Sr₄Bi₂Sb (I-42d), neutral Sb vacancy (V_Sb), 28-atom cell by r2SCAN meta-GGA → mean outward shift of the defect site's first shell of neighbours 0.249 Å, largest shift of a host atom 0.328 Å
MnCr₂WO₈ (Cmmm), neutral O vacancy (V_O) (next to 1 Cr, 1 Mn and 1 W), 24-atom cell by r2SCAN meta-GGA (remark: not the ground state) → mean outward shift of the defect site's first shell of neighbours 0.231 Å, largest shift of a host atom 0.352 Å
Ta2W2Ru (I4/mmm), neutral W vacancy, 25-atom cell by r2SCAN meta-GGA → mean outward shift of the defect site's first shell of neighbours -0.045 Å, largest shift of a host atom 0.064 Å
TiCo₂B₄ (Immm), neutral Co vacancy (V_Co), 35-atom cell by r2SCAN meta-GGA → mean outward shift of the defect site's first shell of neighbours 0.011 Å, largest shift of a host atom 0.040 Å
Zr₂MoB₆ (P6/mmm), neutral Zr vacancy (V_Zr), 27-atom cell by r2SCAN meta-GGA → mean outward shift of the defect site's first shell of neighbours -0.029 Å, largest shift of a host atom 0.040 Å
PtNi₆Ge (P-6m2), neutral antisite Pt on the Ni sublattice (Pt_Ni) (site 1 of 2), 24-atom cell by GGA-PBEsol → mean outward shift of the defect site's first shell of neighbours 0.046 Å, largest shift of a host atom 0.070 Å
ordered Zr₀.₄Ti₀.₆N (Immm), neutral antisite Ti on the Zr sublattice (Ti_Zr), 50-atom cell by r2SCAN meta-GGA → mean outward shift of the defect site's first shell of neighbours -0.059 Å, largest shift of a host atom 0.064 Å
ScRhCuSi₂ (I-4m2), neutral antisite Si on the Cu sublattice (Si_Cu), 25-atom cell by r2SCAN meta-GGA → mean outward shift of the defect site's first shell of neighbours 0.086 Å, largest shift of a host atom 0.095 Å